Calculated properties

| Formula | Space group | Case | Functional | Result |
|---|---|---|---|---|
| CoIr2Mo | I4/mmm, tetragonal | (100) slab, 7.6 Å thick film | DFT-PBEsol | surface formation energy 3.39 J/m² |
| CuNiO2 | P63/mmc | - | DFT-r2SCAN | DOS near EF (about ±0.4 eV) 0.420 states/eV per atom; spin polarization around the Fermi energy 94.64 %; maximum local spin moment 1.080 Bohr magnetons |
| TiVN | P3m1 | neutral N vacancy, 27-atom cell | DFT-r2SCAN | DOS near EF (about ±0.4 eV) 0.565 states/eV per atom |
| Ni8Sb | I4/mmm, tetragonal | (110) slab, 10.6 Å thick film | DFT-PBEsol | DOS near EF (about ±0.2 eV) 1.572 states/eV per atom; spin polarization around the Fermi energy -48.68 %; maximum local spin moment 0.371 Bohr magnetons |
| K2Rb2OBr2 | I4/mmm, tetragonal | - | DFT-r2SCAN | calculated lowest direct bandgap 1.332 eV |
| CsRbTl2I4 | P2/m | K substituting for Cs, 1 in 4 | HSEsol | calculated largest energy gap near the Fermi level 3.593 eV; calculated energy separation between the highest filled and lowest empty states 3.593 eV |
| GaRhY | Pnma, orthorhombic | neutral missing Ga atom, 24-atom supercell | HSE12s | DOS near EF (about ±0.4 eV) 0.500 states/eV per atom |
| Ag2SbTe2Se | Cmc21, orthorhombic | (010) slab, 10.8 Å thick film | DFT-PBEsol | vacuum work function 4.86 eV |